Formula  Method  Remark  Result
Pm-3m BaMoO3(100) on F-43m AlSb(100)  r2SCAN+rVV10  -  shortest distance across 1.81 Å; interface dipole -1.54 eV
LaGaO3 (100) (Pnma) deposited on CdTe (110) (F-43m)  r2SCAN+rVV10 with HSE06 band edges  -  valence offset (film less substrate) -2.42 eV; conduction offset (film less substrate) 1.79 eV
Ag (100) (Fm-3m) on top of HoNiSb (100) (F-43m)  r2SCAN+rVV10 with HSE06 band edges  this method failed a lab check: a barrier's change between two metals on one substrate; 4f levels left out  electron barrier 0.208 eV; hole barrier 0.206 eV
As2Te3 (001) (C2/m) deposited on Cu2S (100) (P4_32_12)  r2SCAN+rVV10 with HSE06 band edges  -  valence offset (film less substrate) 0.155 eV; conduction offset (film less substrate) -0.497 eV